| Formula | Symmetry | Theory | Result |
|---|---|---|---|
| Ni9La2Ca | R3m, #160 | r²SCAN | elastic stiffness constant C11 188 GPa; elastic stiffness constant C12 99.3 GPa; elastic stiffness constant C13 79.2 GPa; elastic stiffness constant C33 200 GPa; elastic stiffness constant C44 45.5 GPa; elastic stiffness constant C14 8.6 GPa |
| Ga3AgSc2 | Pmm2, #25 | r²SCAN | elastic stiffness constant C44 63.0 GPa; elastic stiffness constant C55 58.2 GPa; elastic stiffness constant C66 62.5 GPa |
| C14H18N12O8Zn | P-1, #2 | r2SCAN+rVV10 | elastic stiffness constant C24 0.1 GPa; elastic stiffness constant C25 -5.0 GPa; elastic stiffness constant C26 -15.0 GPa; elastic stiffness constant C34 -1.6 GPa; elastic stiffness constant C35 1.6 GPa; elastic stiffness constant C36 0.1 GPa |
| Cr2N | P2/c, #13 | r²SCAN | elastic stiffness constant C44 148 GPa; elastic stiffness constant C55 66.1 GPa; elastic stiffness constant C66 118 GPa; elastic stiffness constant C15 -11.9 GPa; elastic stiffness constant C25 -23.7 GPa; elastic stiffness constant C35 11.8 GPa |
| AlGaPt4Y2 | P-3m1, #164 | r²SCAN | elastic stiffness constant C11 213 GPa; elastic stiffness constant C12 134 GPa; elastic stiffness constant C13 94.9 GPa; elastic stiffness constant C33 190 GPa; elastic stiffness constant C44 55.3 GPa; elastic stiffness constant C14 2.9 GPa |
| SrBa3Si2 | Pmc21, #26 | r²SCAN | elastic stiffness constant C11 42.6 GPa; elastic stiffness constant C12 15.8 GPa; elastic stiffness constant C13 15.1 GPa; elastic stiffness constant C22 44.5 GPa; elastic stiffness constant C23 16.5 GPa; elastic stiffness constant C33 34.0 GPa |
| WLiNa3O5 | P-1, #2 | r²SCAN | elastic stiffness constant C45 -1.3 GPa; elastic stiffness constant C46 -3.2 GPa; elastic stiffness constant C56 4.1 GPa |
| C9H6FeO8 | P-1 | r2SCAN+rVV10 | elastic stiffness constant C44 8.5 GPa; elastic stiffness constant C55 7.3 GPa; elastic stiffness constant C66 8.7 GPa; elastic stiffness constant C14 -0.2 GPa; elastic stiffness constant C15 2.4 GPa; elastic stiffness constant C16 -1.1 GPa |